optB88-vdW//rev-vdW-DF2 gives the reaction RuCp2* → Ru(Cp)* + (Cp)* on Al-terminated RuAl(100) precovered with 14.9 Al per nm² (surface cell area 1.61 nm²) (remark: the same calculation in rev-vdW-DF2 missed its lab check on clean surfaces' barriers; the layer is metastable; DFT didn't follow the whole path) a transition-state energy relative to the adsorbed reactant of 0.09 eV and a transition-state energy relative to the gas-phase reactant of -0.73 eV.

r²SCAN+rVV10//rev-vdW-DF2 predicts that CH₃CH₂I* → CH₂CH₂I* + H* on Ir(111) precovered with 7.8 CO/nm² (surface cell area 1.03 nm²) (remark: the same calculation in rev-vdW-DF2 missed its lab check on clean surfaces' barriers; the layer rearranges into a higher form than its reference, and a lower one may exist; the barrier may be too high, as the path starts above the reactants' lowest state) has a transition-state energy relative to the adsorbed reactant of 1.57 eV and an activation energy of the reverse reaction from the separately adsorbed products of 1.13 eV.

r²SCAN+rVV10//rev-vdW-DF2 predicts that Al(CH₃)₃I* → Al(CH₃)₂I* + CH₃* on the Al/Cu-terminated θ-CuAl₂(101) surface (remark: the same calculation in rev-vdW-DF2 missed its lab check) has a transition-state energy relative to the adsorbed reactant of 0.93 eV.

r²SCAN+rVV10//rev-vdW-DF2 gives the dissociation of adsorbed N₂O into adsorbed NO and N on Rh(111) at an EtCp precoverage of 1.9 nm⁻² (surface cell area 1.57 nm²) (remark: the same calculation in rev-vdW-DF2 missed its lab check on clean surfaces' barriers; the slab's lower magnetic state isn't used) a transition-state energy relative to the adsorbed reactant of 0.60 eV, an activation energy of the reverse reaction from the separately adsorbed products of 2.44 eV and a transition-state energy relative to the gas-phase reactant of -0.46 eV.

rev-vdW-DF2 predicts that the reaction SiH2Cl2* → SiH2Cl* + Cl* on Ni/Si-terminated NiSi(111) precovered with 8.6 CO per nm² (1.16 nm² cell) (remark: this method missed its lab check on clean surfaces' barriers; the surface itself rearranges; the barrier may be too high, as the path starts above the reactants' lowest state; the layer rearranges into a higher form than its reference, and a lower one may exist) has a transition-state energy relative to the adsorbed reactant of 2.98 eV.

optB88-vdW//rev-vdW-DF2 predicts that the reaction Al(C2H5)(hfac)* → Al(C2H5)* + hfac* on Al/Cu-terminated η2-CuAl(001) (axes b < c < a) (hfac: hexafluoroacetylacetonate) (remark: the same calculation in rev-vdW-DF2 missed its lab check; only an estimate, as no saddle converged; further bonds break past the saddle) has a transition-state energy relative to the adsorbed reactant of 1.72 eV.

rev-vdW-DF2 predicts that H₂* → 2 H* on F-precovered Ru(0001) (11.8 F/nm²) (surface cell area 1.02 nm²) (remark: this method missed its lab check on clean surfaces' barriers) has a transition-state energy relative to the adsorbed reactant of 0.57 eV, an activation energy of the reverse reaction from the separately adsorbed products of 0.67 eV and a transition-state energy relative to the gas-phase reactant of 0.51 eV.

rev-vdW-DF2 gives the ring-opening step cyclo[CCCHCH₂CHCCHCH]* -> CCHCH₂CHCCHCHC* on the Pt(111) surface (remark: this method missed its lab check) a transition-state energy relative to the adsorbed reactant of 1.03 eV.

optB88-vdW//rev-vdW-DF2 gives CH₃CH(CH₃)NC(CH₃)N* → CH₃C(CH₃)NC(CH₃)N* + H* on Al-precovered Al/Ni-terminated NiAl(110) (12.8 Al/nm²) (surface cell area 0.94 nm²) (remark: the same calculation in rev-vdW-DF2 missed its lab check on clean surfaces' barriers; the surface itself rearranges) a transition-state energy relative to the adsorbed reactant of 1.54 eV, an activation energy of the reverse reaction from the separately adsorbed products of 0.48 eV and a coverage-induced shift of the transition-state energy from its clean-surface value, both relative to the gas phase of -0.47 eV.

optB88-vdW//rev-vdW-DF2 gives the reaction Mo(PhEt)2* → Mo(cyclo[C(CHCH3)CHCHCHCHCH])(PhEt)* + H* on Mo(110) precovered with 9.1 CO per nm² (1.75 nm² cell, PhEt: ethylbenzene) (remark: the same calculation in rev-vdW-DF2 missed its lab check on clean surfaces' barriers; includes a transfer of charge that depends on the cell, and is probably overstated) a transition-state energy relative to the adsorbed reactant of 1.03 eV.

RPBE//rev-vdW-DF2 gives the reaction TiBr4* → TiBr3* + Br* on Si-terminated C54-TiSi2(111) precovered with 17.6 H per nm² (1.36 nm² cell) (remark: the surface itself rearranges; an adsorbed state may be short-lived; the layer has a lower arrangement that the search missed; the search may have missed a lower arrangement of the layer; may include a further rebuilding of the surface; the reactant is unbound in this method, so this means little) a transition-state energy relative to the adsorbed reactant of 1.09 eV.

optB88-vdW//rev-vdW-DF2 predicts that Cl loss from AlCl₃* to give AlCl₂* and Cl* on the Al-terminated (110) facet of Al₃Ti already carrying 17.9 Ti adatoms per nm² (surface cell area 1.4 nm²) (remark: the same calculation in rev-vdW-DF2 missed its lab check on clean surfaces' barriers; the surface itself rearranges; the program warned about an electronic state; an adsorbed state may be short-lived; it may split as it lands) has a transition-state energy relative to the adsorbed reactant of 0.08 eV.

optB88-vdW//rev-vdW-DF2 gives the reaction Ni(iPr-amd)2* → Ni(CH3CH(CH3)NC(CH3)NC(CH3)CH3)(iPr-amd)* + H* on Al-terminated Ni2Al3(10-11) (iPr-amd: N,N'-diisopropylacetamidinate) (remark: the same calculation in rev-vdW-DF2 missed its lab check; the barrier may be far too high, as the path may not begin at the reactant's lowest pose) a transition-state energy relative to the adsorbed reactant of 1.53 eV and a transition-state energy relative to the gas-phase reactant of -3.86 eV.

r²SCAN+rVV10//rev-vdW-DF2 gives the reaction SiHCl3* → SiCl3* + H* on Si-terminated CoSi2(111) precovered with 4.0 (Cp) per nm² (1.49 nm² cell) (remark: the same calculation in rev-vdW-DF2 missed its lab check on clean surfaces' barriers; the layer has a lower arrangement that the search missed; the barrier may be too low, as DFT didn't follow the whole path) a transition-state energy relative to the adsorbed reactant of 1.73 eV and a transition-state energy relative to the gas-phase reactant of 1.26 eV.

r²SCAN+rVV10//rev-vdW-DF2 gives the reaction TaCp2(NH)* → TaCp2* + NH* on N-terminated ε-TaN(10-11) (remark: the same calculation in rev-vdW-DF2 missed its lab check) a transition-state energy relative to the adsorbed reactant of 1.00 eV.

rev-vdW-DF2 predicts that Si₃H₈* → SiH₃SiH₂* + SiH₃* on tetragonal MoSi₂(112) (Si-terminated) with 5.6 I/nm² preadsorbed (surface cell area 1.24 nm²) (remark: this method missed its lab check on clean surfaces' barriers; the surface itself rearranges; the barrier may be far too high, as the path may not begin at the reactant's lowest pose; the layer rearranges into a higher form than its reference, and a lower one may exist; the search may have missed a lower arrangement of the layer; only an estimate, as no saddle converged) has a transition-state energy relative to the adsorbed reactant of 2.52 eV.

RPBE//rev-vdW-DF2 predicts that Al(CH₃)₂Cl* → Al(CH₃)Cl* + CH₃* on CH₂CHCH₂-precovered (3.3 nm⁻²) Al/Co-terminated CoAl(110) (surface cell area 0.91 nm²) (remark: the barrier may be too high, as the path starts above the reactants' lowest state; the saddle has no imaginary mode on a rigid slab; the reactant is unbound in this method, so this means little) has a transition-state energy relative to the adsorbed reactant of 0.67 eV.

rev-vdW-DF2 predicts that the elementary step Hf(NH₃)Br* → Hf(NH₃)* + Br* at the Hf/N-terminated (100) surface of HfN (remark: this method missed its lab check; the top lies below the separated reactants or products) has a transition-state energy relative to the adsorbed reactant of 0.51 eV.

rev-vdW-DF2 predicts that the reaction N(CH3)2* → CH3NCH2* + H* on Si-terminated Mo5Si3(110) (remark: this method missed its lab check) has a transition-state energy relative to the adsorbed reactant of 1.46 eV.